DFT results

According to RPBE//rev-vdW-DF2, the reaction CH3CHCH* → CH3CCH* + H* on Si-terminated TaSi2(10-12) has an intrinsic activation energy of the surface step, from the adsorbed reactant of 0.85 eV.
At the rev-vdW-DF2 level, the elementary step C<sub>2</sub>H<sub>4</sub>* → 2CH<sub>2</sub>* on the Mo(110) surface (remark: this method missed its lab check) shows an intrinsic activation energy of the surface step, from the adsorbed reactant of 0.88 eV and a TS energy vs. gas-phase reactant of -0.91 eV.
At the r2SCAN+rVV10//rev-vdW-DF2 level, the reaction CH3C(CH)CH3* → CH3C(C)CH3* + H* on Ir(111) (remark: the same calculation in rev-vdW-DF2 missed its lab check; the top lies below the separated reactants or products) shows an intrinsic activation energy of the surface step, from the adsorbed reactant of -0.12 eV.
According to r2SCAN+rVV10//rev-vdW-DF2, CH<sub>2</sub>NH* dissociation to CH<sub>2</sub>N* + H* on Si-terminated PtSi(011) (cell axes ordered b < a < c) (remark: the same calculation in rev-vdW-DF2 missed its lab check) has an intrinsic activation energy of the surface step, from the adsorbed reactant of 1.62 eV and a TS energy vs. gas-phase reactant of -0.72 eV.
At the rev-vdW-DF2 level, CH<sub>3</sub>CCH(a) → CH<sub>3</sub>CC(a) + H(a) on the Ru(10-11) facet (remark: this method missed its lab check) shows an intrinsic activation energy of the surface step, from the adsorbed reactant of 0.45 eV and a TS energy vs. gas-phase reactant of -2.86 eV.
According to optB88-vdW//rev-vdW-DF2, decomposition of adsorbed CH<sub>3</sub>CO to adsorbed CH<sub>3</sub> and adsorbed CO on the Co(0001) surface (remark: the same calculation in rev-vdW-DF2 missed its lab check) has an intrinsic activation energy of the surface step, from the adsorbed reactant of 0.87 eV.
According to optB88-vdW//rev-vdW-DF2, the reaction AlH(N(CH3)3)* → AlH* + N(CH3)3* on Al/Co-terminated CoAl(110) (remark: the same calculation in rev-vdW-DF2 missed its lab check; further bonds break past the saddle) has an intrinsic activation energy of the surface step, from the adsorbed reactant of 1.17 eV.
According to r2SCAN+rVV10//rev-vdW-DF2, cyclo[CH(O)CHCHCHCH]_ad → CHCHCHCHCHO_ad on the (111) surface of Rh (remark: the same calculation in rev-vdW-DF2 missed its lab check; the slab's lower magnetic state isn't used) has an intrinsic activation energy of the surface step, from the adsorbed reactant of 0.69 eV.